- CaLa₂PdPt₂Sn₃ (space group #38): r²SCAN theoretical band-gap energy 0.00 eV
- Fe₃Ni₄Pt₄ (space group #71): r²SCAN theoretical band-gap energy 0.00 eV
- BrORb₃ (space group #62): HSE theoretical band-gap energy 2.38 eV
- SrIrSiN (space group P4/nmm): r²SCAN theoretical band-gap energy 0.00 eV
- Bi₄PaPrSr₂ (space group #10): r2SCAN+rVV10 (remark: 4f levels left out) theoretical band-gap energy 0.34 eV
- Na3Ce3ThS8 (space group R-3m): HSE theoretical band-gap energy 3.02 eV
- B₁₂H₁₂Mg (space group #9): HSE theoretical band-gap energy 5.98 eV
- BrI₂RbSn (space group #11): HSE theoretical band-gap energy 3.11 eV
- Ba₃O₉Pt₂Sc (space group #164): HSE theoretical band-gap energy 0.00 eV
- ordered Rb₀.₄K₀.₆Br (space group #12): HSE theoretical band-gap energy 5.24 eV
- AuSb₅Sn₄ (space group #139): HSE theoretical band-gap energy 0.00 eV
- DyHo₂K₃O₆ (space group #12): r²SCAN (remark: 4f levels left out) theoretical band-gap energy 4.52 eV